r²SCAN+rVV10 predicts that FeMnS2 (P-4m2, #115) has a first moment of the normalized manganese partial phonon density of states of 185 1/cm, a first moment of the normalized iron partial phonon density of states of 170 1/cm and a first moment of the normalized sulfur partial phonon density of states of 249 1/cm.
r²SCAN+rVV10 predicts that SnCa2Se3 (P-3m1, #164) has a first moment of the normalized calcium partial phonon density of states of 175 1/cm, a first moment of the normalized tin partial phonon density of states of 76 1/cm and a first moment of the normalized selenium partial phonon density of states of 120 1/cm.
r2SCAN gives chalcopyrite MgSiP2 (I-42d, #122) a first moment of the normalized magnesium partial phonon density of states of 245 1/cm, a first moment of the normalized silicon partial phonon density of states of 353 1/cm and a first moment of the normalized phosphorus partial phonon density of states of 294 1/cm.
r2SCAN gives RhAuS2 (R-3m, #166) a first moment of the normalized gold partial phonon density of states of 74 1/cm, a first moment of the normalized rhodium partial phonon density of states of 207 1/cm and a first moment of the normalized sulfur partial phonon density of states of 337 1/cm.
r²SCAN+rVV10 gives BeGeSb2 (I-42d, #122) a first moment of the normalized beryllium partial phonon density of states of 462 1/cm, a first moment of the normalized germanium partial phonon density of states of 183 1/cm and a first moment of the normalized antimony partial phonon density of states of 127 1/cm.
r2SCAN gives KH2PO4 (Fdd2) a first moment of the normalized potassium partial phonon density of states of 122 1/cm, a first moment of the normalized hydrogen partial phonon density of states of 1550 1/cm, a first moment of the normalized phosphorus partial phonon density of states of 623 1/cm and a first moment of the normalized oxygen partial phonon density of states of 498 1/cm.
r2SCAN gives Ca2SrF6 (I4/mmm, #139) a first moment of the normalized strontium partial phonon density of states of 160 1/cm, a first moment of the normalized calcium partial phonon density of states of 219 1/cm and a first moment of the normalized fluorine partial phonon density of states of 264 1/cm.
r2SCAN predicts that AlGaZnSe4 (I-4, #82) has a first moment of the normalized zinc partial phonon density of states of 146 1/cm, a first moment of the normalized gallium partial phonon density of states of 175 1/cm, a first moment of the normalized aluminum partial phonon density of states of 309 1/cm and a first moment of the normalized selenium partial phonon density of states of 153 1/cm.
r²SCAN+rVV10 gives MgCd4Se5 (R3m) a first moment of the normalized magnesium partial phonon density of states of 243 1/cm, a first moment of the normalized cadmium partial phonon density of states of 101 1/cm and a first moment of the normalized selenium partial phonon density of states of 145 1/cm.
r²SCAN+U gives double perovskite FeCa2SbO6 a first moment of the normalized calcium partial phonon density of states of 215 1/cm, a first moment of the normalized iron partial phonon density of states of 245 1/cm, a first moment of the normalized antimony partial phonon density of states of 247 1/cm and a first moment of the normalized oxygen partial phonon density of states of 421 1/cm.
r2SCAN predicts that HfTiO4 (P1) has a first moment of the normalized hafnium partial phonon density of states of 152 1/cm, a first moment of the normalized titanium partial phonon density of states of 311 1/cm and a first moment of the normalized oxygen partial phonon density of states of 446 1/cm.
r²SCAN+rVV10 predicts that BiAgSrBa (F-43m, #216) has a first moment of the normalized barium partial phonon density of states of 79 1/cm, a first moment of the normalized strontium partial phonon density of states of 87 1/cm, a first moment of the normalized silver partial phonon density of states of 49 1/cm and a first moment of the normalized bismuth partial phonon density of states of 65 1/cm.
r2SCAN gives Y(SeO3)F (P21/c) a first moment of the normalized yttrium partial phonon density of states of 184 1/cm, a first moment of the normalized selenium partial phonon density of states of 263 1/cm, a first moment of the normalized oxygen partial phonon density of states of 427 1/cm and a first moment of the normalized fluorine partial phonon density of states of 288 1/cm.
r2SCAN gives Ba2Cu(PO4)2 (C2/m) a first moment of the normalized barium partial phonon density of states of 104 1/cm, a first moment of the normalized copper partial phonon density of states of 214 1/cm, a first moment of the normalized phosphorus partial phonon density of states of 633 1/cm and a first moment of the normalized oxygen partial phonon density of states of 488 1/cm.
r²SCAN+U predicts that RuNiBa2O6 (R-3m, #166) has a mean phonon frequency of 286 1/cm, a Debye temperature from the mean phonon frequency of 549 K, a largest gap in the phonon spectrum of 69 1/cm, a vibrational zero-point energy of 53.2 meV/atom and a constant-volume specific heat capacity at 298 K of 0.390 J g⁻¹ K⁻¹.
r2SCAN predicts that omeiite (OsAs2) (Pnnm) has a first moment of the normalized osmium partial phonon density of states of 160 1/cm and a first moment of the normalized arsenic partial phonon density of states of 222 1/cm.
r2SCAN gives Ti3C2N (Immm, #71) a first moment of the normalized titanium partial phonon density of states of 292 1/cm, a first moment of the normalized carbon partial phonon density of states of 607 1/cm and a first moment of the normalized nitrogen partial phonon density of states of 519 1/cm.
r²SCAN+U predicts that Ni2Ra2RbF9 (R3m, #160) has a first moment of the normalized rubidium partial phonon density of states of 92 1/cm, a first moment of the normalized radium partial phonon density of states of 79 1/cm, a first moment of the normalized nickel partial phonon density of states of 233 1/cm and a first moment of the normalized fluorine partial phonon density of states of 253 1/cm.
r2SCAN predicts that Na2Cu2ZrS4 (C2/m) has a first moment of the normalized sodium partial phonon density of states of 134 1/cm, a first moment of the normalized copper partial phonon density of states of 119 1/cm, a first moment of the normalized zirconium partial phonon density of states of 145 1/cm and a first moment of the normalized sulfur partial phonon density of states of 240 1/cm.
r2SCAN gives ScLaF6 (Fm-3m, #225) a first moment of the normalized lanthanum partial phonon density of states of 142 1/cm, a first moment of the normalized scandium partial phonon density of states of 320 1/cm and a first moment of the normalized fluorine partial phonon density of states of 229 1/cm.
r²SCAN+rVV10 gives BiCsSiS4 (P2_1/c, #14) a first moment of the normalized cesium partial phonon density of states of 54 1/cm, a first moment of the normalized bismuth partial phonon density of states of 73 1/cm, a first moment of the normalized silicon partial phonon density of states of 394 1/cm and a first moment of the normalized sulfur partial phonon density of states of 230 1/cm.
r2SCAN predicts that Al4Y2Sr6O15 (C2, #5) has a first moment of the normalized strontium partial phonon density of states of 127 1/cm, a first moment of the normalized yttrium partial phonon density of states of 208 1/cm, a first moment of the normalized aluminum partial phonon density of states of 491 1/cm and a first moment of the normalized oxygen partial phonon density of states of 402 1/cm.
r2SCAN gives Ti2Ge3Si (Pmma) a first moment of the normalized titanium partial phonon density of states of 238 1/cm, a first moment of the normalized germanium partial phonon density of states of 175 1/cm and a first moment of the normalized silicon partial phonon density of states of 278 1/cm.
r²SCAN+rVV10 gives Ag2SnTe2S (Cmc21) a first moment of the normalized silver partial phonon density of states of 74 1/cm, a first moment of the normalized tin partial phonon density of states of 127 1/cm, a first moment of the normalized tellurium partial phonon density of states of 104 1/cm and a first moment of the normalized sulfur partial phonon density of states of 225 1/cm.
r²SCAN+rVV10 predicts that Ga2S3 (I4_1md, #109) has a first moment of the normalized gallium partial phonon density of states of 182 1/cm and a first moment of the normalized sulfur partial phonon density of states of 261 1/cm.
r2SCAN predicts that LiH2AsO4 (Pna2_1, #33) has a first moment of the normalized lithium partial phonon density of states of 405 1/cm, a first moment of the normalized hydrogen partial phonon density of states of 1563 1/cm, a first moment of the normalized arsenic partial phonon density of states of 313 1/cm and a first moment of the normalized oxygen partial phonon density of states of 458 1/cm.
r2SCAN predicts that Al3GaN4 (Cm, #8) has a first moment of the normalized gallium partial phonon density of states of 247 1/cm, a first moment of the normalized aluminum partial phonon density of states of 434 1/cm and a first moment of the normalized nitrogen partial phonon density of states of 619 1/cm.
r²SCAN+rVV10 gives PrNaTe2 (Fd-3m, #227) a first moment of the normalized sodium partial phonon density of states of 128 1/cm, a first moment of the normalized praseodymium partial phonon density of states of 98 1/cm and a first moment of the normalized tellurium partial phonon density of states of 93 1/cm.
r²SCAN+rVV10 predicts that Al2GeBr8 (C2/m, #12) has a first moment of the normalized aluminum partial phonon density of states of 336 1/cm, a first moment of the normalized germanium partial phonon density of states of 108 1/cm and a first moment of the normalized bromine partial phonon density of states of 100 1/cm.
r2SCAN predicts that RuNb2B2 (P4/mnc, #128) has a first moment of the normalized niobium partial phonon density of states of 202 1/cm, a first moment of the normalized ruthenium partial phonon density of states of 186 1/cm and a first moment of the normalized boron partial phonon density of states of 528 1/cm.
r2SCAN predicts that TaAs2 (C2/m) has a mean phonon frequency of 181 1/cm, a Debye temperature from the mean phonon frequency of 347 K, a largest gap in the phonon spectrum of 8 1/cm, a vibrational zero-point energy of 33.7 meV/atom and a constant-volume specific heat capacity at 298 K of 0.211 J g⁻¹ K⁻¹.
r2SCAN gives GaNbCo2 (Fm-3m, #225) a first moment of the normalized cobalt partial phonon density of states of 196 1/cm, a first moment of the normalized niobium partial phonon density of states of 198 1/cm and a first moment of the normalized gallium partial phonon density of states of 184 1/cm.